[LAK] CsCl-type RuSi [Pm-3m], r2SCAN structure: ballistic conductance per area (across the (001) plane) = 0.434 ×10¹⁵ S/m², ballistic conductance per area (across the (110) plane) = 0.431 ×10¹⁵ S/m², ballistic conductance per area (across the (111) plane) = 0.436 ×10¹⁵ S/m²
[LAK] BaGe2Mg2 [I4/mmm], geometry optimized at the r²SCAN level: ballistic conductance per area (across the (001) plane) = 0.0963 ×10¹⁵ S/m², ballistic conductance per area (across the (100) plane) = 0.0970 ×10¹⁵ S/m², ballistic conductance per area (across the (110) plane) = 0.102 ×10¹⁵ S/m², ballistic conductance per area (across the (101) plane) = 0.0991 ×10¹⁵ S/m², ballistic conductance per area (across the (111) plane) = 0.102 ×10¹⁵ S/m²
[DFT-r2SCAN] Au4In2Rb [I4/mcm], geometry optimized at the r²SCAN level: ballistic conductance per area (across the (001) plane) = 0.530 ×10¹⁵ S/m², ballistic conductance per area (across the (100) plane) = 0.298 ×10¹⁵ S/m², ballistic conductance per area (across the (110) plane) = 0.288 ×10¹⁵ S/m², ballistic conductance per area (across the (101) plane) = 0.439 ×10¹⁵ S/m², ballistic conductance per area (across the (111) plane) = 0.404 ×10¹⁵ S/m²
[DFT-r2SCAN] B2 MgY, geometry optimized at the r²SCAN level: ballistic conductance per area (across the (001) plane) = 0.610 ×10¹⁵ S/m², ballistic conductance per area (across the (110) plane) = 0.639 ×10¹⁵ S/m², ballistic conductance per area (across the (111) plane) = 0.601 ×10¹⁵ S/m²
[LAK] thiospinel CuRh2S4, geometry optimized at the r²SCAN level: ballistic conductance per area (across the (001) plane) = 0.258 ×10¹⁵ S/m², ballistic conductance per area (across the (110) plane) = 0.291 ×10¹⁵ S/m², ballistic conductance per area (across the (111) plane) = 0.311 ×10¹⁵ S/m²
[DFT-PBEsol] K [Cmcm], r2SCAN structure, axes a < b < c (remark: in the main functional it relaxed into a higher symmetry): ballistic conductance per area (across the (001) plane) = 0.325 ×10¹⁵ S/m², ballistic conductance per area (across the (100) plane) = 0.327 ×10¹⁵ S/m², ballistic conductance per area (across the (010) plane) = 0.326 ×10¹⁵ S/m², ballistic conductance per area (across the (110) plane) = 0.326 ×10¹⁵ S/m², ballistic conductance per area (across the (101) plane) = 0.327 ×10¹⁵ S/m², ballistic conductance per area (across the (011) plane) = 0.326 ×10¹⁵ S/m²
[DFT-HSE06] Au2Pb [Fd-3m], geometry optimized at the r²SCAN level: ballistic conductance per area (across the (001) plane) = 0.257 ×10¹⁵ S/m², ballistic conductance per area (across the (110) plane) = 0.267 ×10¹⁵ S/m², ballistic conductance per area (across the (111) plane) = 0.264 ×10¹⁵ S/m²
[r2SCAN with spin–orbit coupling] Cu4Si4Y3 [Immm], crystal structure from r²SCAN, cell edges a, b, c in order of increasing length: ballistic conductance per area (across the (001) plane) = 0.180 ×10¹⁵ S/m², ballistic conductance per area (across the (100) plane) = 0.298 ×10¹⁵ S/m², ballistic conductance per area (across the (010) plane) = 0.228 ×10¹⁵ S/m², ballistic conductance per area (across the (110) plane) = 0.299 ×10¹⁵ S/m², ballistic conductance per area (across the (101) plane) = 0.292 ×10¹⁵ S/m², ballistic conductance per area (across the (011) plane) = 0.230 ×10¹⁵ S/m²
[DFT-PBEsol] NRe2 [P63/mmc], geometry optimized at the r²SCAN level: ballistic conductance per area (across the (0001) plane) = 0.667 ×10¹⁵ S/m², ballistic conductance per area (across the (10-10) plane) = 0.718 ×10¹⁵ S/m², ballistic conductance per area (across the (11-20) plane) = 0.725 ×10¹⁵ S/m², ballistic conductance per area (across the (10-11) plane) = 0.741 ×10¹⁵ S/m²
[r2SCAN with spin–orbit coupling] HfSn [P213], geometry optimized at the r²SCAN level (remark: the lattice has imaginary phonons at 295 K in one or more functionals): ballistic conductance per area (across the (001) plane) = 0.455 ×10¹⁵ S/m², ballistic conductance per area (across the (110) plane) = 0.457 ×10¹⁵ S/m², ballistic conductance per area (across the (111) plane) = 0.460 ×10¹⁵ S/m²
[DFT-r2SCAN] Hf5NiSn3 [P63/mcm], geometry optimized at the r²SCAN level: ballistic conductance per area (across the (0001) plane) = 0.636 ×10¹⁵ S/m², ballistic conductance per area (across the (10-10) plane) = 0.325 ×10¹⁵ S/m², ballistic conductance per area (across the (11-20) plane) = 0.327 ×10¹⁵ S/m², ballistic conductance per area (across the (10-11) plane) = 0.536 ×10¹⁵ S/m²
[LAK] Ga7Pt3 [Im-3m], geometry optimized at the r²SCAN level: ballistic conductance per area (across the (001) plane) = 0.440 ×10¹⁵ S/m², ballistic conductance per area (across the (110) plane) = 0.409 ×10¹⁵ S/m², ballistic conductance per area (across the (111) plane) = 0.413 ×10¹⁵ S/m²
[r2SCAN with spin–orbit coupling] WPt2 [Immm], r2SCAN structure, axes a < b < c: ballistic conductance per area (across the (001) plane) = 0.443 ×10¹⁵ S/m², ballistic conductance per area (across the (100) plane) = 1.17 ×10¹⁵ S/m², ballistic conductance per area (across the (010) plane) = 0.703 ×10¹⁵ S/m², ballistic conductance per area (across the (110) plane) = 1.02 ×10¹⁵ S/m², ballistic conductance per area (across the (101) plane) = 1.12 ×10¹⁵ S/m², ballistic conductance per area (across the (011) plane) = 0.660 ×10¹⁵ S/m²
[LAK] Ca5CdCu2 [I4/mcm], geometry optimized at the r²SCAN level: ballistic conductance per area (across the (001) plane) = 0.334 ×10¹⁵ S/m², ballistic conductance per area (across the (100) plane) = 0.390 ×10¹⁵ S/m², ballistic conductance per area (across the (110) plane) = 0.390 ×10¹⁵ S/m², ballistic conductance per area (across the (101) plane) = 0.376 ×10¹⁵ S/m², ballistic conductance per area (across the (111) plane) = 0.387 ×10¹⁵ S/m²
[DFT-PBEsol] Al2Ti [Cmmm], with the a axis shorter than b (remark: not checked against measurements): ballistic conductance per area (across the (111) plane) = 0.423 ×10¹⁵ S/m², ballistic conductance per area (mean over all planes) = 0.401 ×10¹⁵ S/m²
[DFT-HSE06] Lu2NiSn6 [Cmmm], crystal structure from r2SCAN, cell edges a, c, b in order of increasing length: ballistic conductance per area (across the (111) plane) = 0.451 ×10¹⁵ S/m²